First-principles data

hexagonal La₂O₃, hafnium-for-lanthanum substitution adjacent to an oxygen-site vacancy (HfLa–VO), charge +3, on the O site with 4 La at 2.37 to 2.45 Å, atom: O with 1 Hf at 2.15 Å and 4 La at 2.64 to 2.83 Å, 2.2 Å from the defect by r²SCAN ΔSCF (remark: such values missed their lab check) -> core-level O 1s binding-energy shift (relative to the same site in the perfect crystal) 0.69 eV, core-level O 1s binding-energy shift (relative to the mean over O's sites in the perfect crystal) 0.43 eV, initial-state part of the O 1s shift (relative to the same site in the perfect crystal) 0.54 eV, final-state (screening) part of the O 1s shift (relative to the same site in the perfect crystal) 0.15 eV
amorphous indium-gallium oxide (1:2 In:Ga), O atom (of a hydroxyl; neighbours Ga at 1.87 Å (which has 5 O), In at 2.18 Å (6 O); H at 0.984 Å; 0.98 Å from the defect) at interstitial H (charge +1; as a hydroxyl; nearest metals Ga at 2.5 Å, Ga at 2.6 Å, In at 2.7 Å, Ga at 2.7 Å and In at 2.9 Å), 1 eV broadening, energies calibrated against the measured ZnO peak by LAK with a full core hole on r²SCAN geometries (remark: not checked against measurements; a learned potential made the glass; includes a lasting rearrangement of the glass) -> peak cross-section of the O K-edge absorption (1st of 4 peaks) 0.72 Mb, peak cross-section of the O K-edge absorption (2nd of 4 peaks) 0.78 Mb, peak cross-section of the O K-edge absorption (3rd of 4 peaks) 1.24 Mb, peak cross-section of the O K-edge absorption (4th of 4 peaks) 0.68 Mb
vacancy on the C site near the SiO₂-on-4H-SiC(1-100) interface, 4-fold Si-coordinated site in 4H-SiC, 2.0 Å away from interface 1 by TASK (remark: one site in one model; shallow levels aren't counted; the defect moves or rebonds away from this site; includes a wider rearrangement of the stack) -> stable charge with the Fermi level at the VBM of 4H-SiC 2 e, stable charge with the Fermi level at the CBM of 4H-SiC -2 e
amorphous In-Ga oxide (In:Ga = 2:1), O atom (of a hydroxyl; neighbours Ga at 1.94 Å (which has 5 O), In at 2.26 Å (4 O), In at 2.50 Å (6 O); H at 0.983 Å; 0.98 Å from the defect) at interstitial H (charge -1; as a hydroxyl; nearest metals Ga at 2.5 Å, In at 2.7 Å, In at 2.8 Å, In at 3.0 Å and In at 3.1 Å) by r²SCAN ΔSCF (remark: a learned potential made the glass; it may ionize in a larger cell; metals trap two of the electrons, and in HSE06 such forms are almost never as stable as charge +1; includes a lasting rearrangement of the glass; without the cell's charged background, about 0.2 eV higher per unit of positive charge) -> core-level O 1s binding-energy shift (relative to its element's mean in the defect-free film) 0.80 eV
GaAs, selenium-for-arsenic substitution adjacent to an interstitial hydrogen atom (Se_As–Hᵢ), M_tot = 0 μ_B at q = +2, M_tot = 1 μ_B at q = +1, metastable state at q = +1 by HSE06 (remark: one charge is never the lowest (negative U); the pair isn't bound at some charges; from an extrapolated curve; such barriers missed their lab check, and real ones can be far lower) -> classical capture barrier from the configuration-coordinate curves (electron capture at charge +2) 0.01 eV
Ir (Fm-3m), calcium diffusing by the vacancy mechanism, replacing iridium, with an iridium-site vacancy as its partner by r²SCAN -> Bader charge of Ca (in the lowest state) 1.25 e, magnetic moment of Ca (in the lowest state) 0 μB, relaxation volume (in the lowest state) 1.4 Å³, shortest Ca-Ir distance (in the lowest state) 2.70 Å
In_i point defect near the interface of a-HfO₂ on a-InGaZn₄O₇, 4.4 Å into the amorphous InGaZn4O7 from interface 1, bonded to 5 O at charge +3 by r²SCAN (remark: one site in one model; shallow levels aren't counted; includes a wider rearrangement of the stack; the defect moves or rebonds away from this site) -> stable charge across the gap of amorphous InGaZn4O7 3 e
symmetric Σ7 (321)[-111] tilt grain boundary in RuAl (CsCl structure) decorated with Co on Al sites, segregant areal density 3.0 nm^-2 by r²SCAN + Landauer transport (remark: this method missed its lab check on pure metals' clean boundaries; what a magnetic solute adds depends strongly on the functional; may not be converged) -> specific resistance of one spin channel alone (spin up) 2.24 fΩ m², specific resistance of one spin channel alone (spin down) 2.22 fΩ m²
aqueous cleavage of the Si-H bond of SiH2(CH3)-H (a cluster model of hydrogen-rich SiC or SiCO) by HF, direct reaction in 1 M etchant without forming an adduct, 3 extra explicit solvent waters by PBE0-D3(BJ)/SMD//B3LYP-D4 (remark: this method missed its lab check; the change with temperature is unreliable) -> log10 of the Eyring rate per bond in s⁻¹ (80 °C, 1 mol/L of etchant) -2.3
Rh(hfac)(CO)₂* → Rh(hfac)(CO)* + CO* step on a rhodium(211) surface precovered with 5.6 oxygen atoms per nm², 1.78 nm² cell, hfac: hexafluoroacetylacetonate by rev-vdW-DF2 (remark: this method missed its lab check on clean surfaces' barriers; it binds differently on the clean surface) -> energy of the transition state less that on the clean surface, both relative to the gas 1.86 eV
Si(100)-(2×1):H with one H bonded to each Si of every dimer, band of the antisymmetric B-H stretch of BH2 bonded to B (one mode per cell) at the reacting site after the step Si-H* + B2H6 → Si-B2H5* + H2, supercell cross-section 1.2 nm² by GGA-PBEsol (remark: the product may have lower forms) -> mean length of the stretching bonds 1.202 Å
α-cristobalite SiO₂(101) surface with 4.9 single silanol groups per nm², C atom (in C8H26N4Zr; bonded to 3 H and N; one of 8 alike) of reacted Zr(NMe2)4 (turned into C8H26N4Zr (with H2 from the slab, on O)), adsorbed at an areal density of 0.61/nm² by PBEsol ΔSCF on r²SCAN+rVV10 geometries (remark: not checked against measurements; other products may be lower) -> core-level C 1s binding-energy shift (relative to C bonded to 3 H and N in gaseous Zr(NMe2)4, a mean over 8 such atoms) 0.44 eV